| Compound | Space group | System | Theory | Remark | Mean electron mass [m_e] |
|---|---|---|---|---|---|
| C2H4O2SSe | #7 | - | rVV10 | - | 0.99 |
| BaSrLa2CoTe2O12 | #146 | - | HSE06 | - | 0.58 |
| SO2 | #41 | - | r2SCAN+D3(BJ) | - | 2.41 |
| CBr3F | #62 | under 1.5 GPa | rVV10 | doubtful | 1.01 |
| K2CdGeSe4 | #82 | - | LDA | - | 0.24 |
| NaBa2O6I | #225 | - | r²SCAN | - | 0.51 |
| Cs2PbZn2S4 | #12 | +1.6% (001) biaxial strain, out-of-plane dimension fixed | r2SCAN-L | - | 0.54 |
| AsOF | Cc | +3% biaxial strain in the (100) plane | TASK | - | 1.06 |
| Y3ScIn4O12 | #6 | - | PBEsol | - | 0.39 |
| beta-quartz GeO2 | P6222 | - | GLLB-SC | - | 0.42 |
| K5AgO2Se | #123 | - | r²SCAN | doubtful | 1.15 |
| LaScO3 | #13 | - | PBEsol | - | 1.32 |
| RbSc2TlSe4 | #187 | keeping the RbY2TlSe4 lattice | WC | - | 1.03 |
| Na2InBiBr6 | #146 | - | HSE06 | - | 0.88 |
| Sr2Mg2SiGe | Pmc21 | - | r²SCAN | doubtful: the gap is so narrow that the bands may be inverted | 0.31 |
| SrZrO3 | #63 | - | r²SCAN | - | 0.62 |